According to r²SCAN, a neutral Cu-on-Ru antisite in RuCu3Zn4 in P4/mmm (32-atom cell) has a mean outward displacement of first-shell atoms from the defect site of -0.014 Å and a displacement d_max of the most displaced host atom of 0.048 Å. According to GGA-PBEsol, Mo_{W} in HfWRuC in No. 187 (1 out of 8) has a substitution energy E_sub of 0.01 eV. At the HSE level, N_{O} in RbAgO2 in No. 47 (1 out of 16) shows a length of lattice vector a of 3.034 Å, a b-axis length of 3.860 Å, a c-axis length of 6.060 Å, an average distance from the dopant site to its 2 nearest neighbors of 1.996 Å and a volumetric strain based on volume per atom of 0.470 %. At the SevenNet-0 (machine-learned potential) level, MgCuAgGeO4 in No. 82 shows a heat of formation of -1.36 eV/atom.